Simulation summary

* (100)-oriented TaVO4 surface in Cmmm, t_film = 9.8 Å: vdW-DF (remark: doubtful: it includes the strain energy of another functional's geometry) E_surf 1.22 J/m²